Q: What does DFT-HSE06 give for V_O–2H complex near the interface of a-Al₂O₃ on a-InGaZn₄O₇ (depth in a-Al₂O₃ = 0.4 Å, relative to interface 2) (remark: one site in one model; shallow levels aren't counted; the passivant doesn't stay bonded at the defect; a nearby site is lower; a lower state of another sort isn't counted; includes a wider rearrangement of the stack)?
A: The only stable charge state within the gap of amorphous InGaZn₄O₇ is 4 e.

Q: What does PBE0-D3(BJ)//ωB97X-D3(BJ) give for the gas-phase ion-pair formation e⁻ + RhF6 → RhF5⁺ + F⁻ + e⁻ (remark: not checked against measurements)?
A: The 0 K thermochemical limit for the reaction is 11.30 eV.

Task: estimate the r²SCAN+rVV10 result for the reaction Hf(NMe2)4 → C8H23HfN4* + H* (by C-H scission; Hf(NMe2)4 = tetrakis(dimethylamido)hafnium) at a full inhibitor layer of bis(dimethylamino)dimethylsilane (bound by SiMe2(NMe2)2 → SiC6H17N2* + ½ H2; 2.0 per nm²), less one molecule per cell, on bare Mo(110) (1.54 nm² cell) (remark: not checked against measurements; the inhibitors move aside, over an unknown barrier).
Answer: reaction energy with the products still adsorbed, referenced to the separated reactants -2.08 eV

Q: What does r²SCAN+rVV10//rev-vdW-DF2 give for CH₃C adlayer on the Al/Ir-terminated IrAl(110) surface (1.02 nm² surface supercell) (remark: not checked against measurements)?
A: The average formation energy per adsorbed species at 1.0 per square nanometre, relative to CH₄ and H₂ in the gas phase is 1.77 eV, the average formation energy per adsorbed species at 2.0 per square nanometre, relative to CH₄ and H₂ in the gas phase is 1.85 eV, the average formation energy per adsorbed species at 2.9 per square nanometre, relative to CH₄ and H₂ in the gas phase is 1.93 eV, the average formation energy per adsorbed species at 4.9 per square nanometre, relative to CH₄ and H₂ in the gas phase is 2.22 eV, the average formation energy per adsorbed species at 5.9 per square nanometre, relative to CH₄ and H₂ in the gas phase is 2.30 eV and the average formation energy per adsorbed species at 7.8 per square nanometre, relative to CH₄ and H₂ in the gas phase is 2.41 eV.

Task: estimate the DFT (LDA) result for CaZrO₃ perovskite (coherently strained (001) film, biaxial ε∥ = -1%, P21/m symmetry) (remark: not checked against measurements).
Answer: total-energy difference (strained minus stress-free cell) 12.6 meV per formula unit and ⟨σ∥⟩ (tension positive) -3.3 GPa

Q: What does a collision-limit estimate on ωB97M(2)//PBE0-D3(BJ) with Lindemann falloff give for the gas-phase reaction Al(C2H5)Cl2 → Al(C2H5)Cl + Cl (remark: not checked against measurements)?
A: The log₁₀ kub (s⁻¹), upper bound at T = 300 °C and p(N₂) = 100 Pa is -28.1.

Q: What does r²SCAN+rVV10 give for perovskite (BaTiO₃)_8 containing 6 substitutional Sn at Ti positions (single SQS, relaxed to zero stress) (remark: not checked against measurements)?
A: The total energy minus the combined energy of 0.25 BaTiO₃ and 0.75 BaSnO₃, each in the perovskite structure is -3.2 meV per formula unit.

Task: estimate the PBE0-D3(BJ) result for gaseous YCp2(nPr).
Answer: smallest Y-C interatomic distance, central atom to ligand 2.359 Å, upper end of the range of central Y to ligand C distances 2.635 Å, IAO atomic charge at the Y centre 1.20 e and Bader charge of the central Y atom 1.92 e

Task: estimate the PBE0-D3(BJ)//ωB97X-D3(BJ) result for the gas-phase dissociative ionization e⁻ + HfMe(OMe) → Hf(OMe) + CH3⁺ + 2 e⁻ (remark: not checked against measurements).
Answer: 0 K thermochemical limit for the reaction 12.85 eV

Task: estimate the B2GP-PLYP-D3(BJ)//ωB97X-D3(BJ) result for the gas-phase dissociative electron attachment e⁻ + Mo(NtBu)(NMe2)2 → Mo(NMe2)2 + NtBu⁻ (remark: not checked against measurements; the double hybrid and the other functionals disagree; a ground state's spin is unsure).
Answer: 0 K thermochemical limit for the reaction 4.95 eV

Q: What does rev-vdW-DF2 give for a single Ta-for-Si substitution in the terminating Si plane of NiSi₂(111) (Ta shifts off the site during geometry optimization)?
A: The height h of Ta above the top atoms of the bare surface is -2.15 Å, the off-site relaxation distance of tantalum is 2.15 Å, the nearest-neighbor Ta–Si distance is 2.51 Å, the nearest-neighbor Ta–Ni distance is 2.75 Å, the q_Bader(Ta) is 0.86 e and the max. host atom displacement is 0.38 Å.

Task: estimate the r²SCAN+rVV10 result for a vacancy of Se beside a vacancy of Se across the layer in free-standing monolayer GeSe (puckered) (remark: an unsure charge correction; such values missed their lab check).
Answer: (+2/+1) level relative to the valence band maximum -0.69 eV, (+2/+1) level's depth below the conduction band minimum 2.30 eV and vacuum-aligned ε(+2/+1) -5.68 eV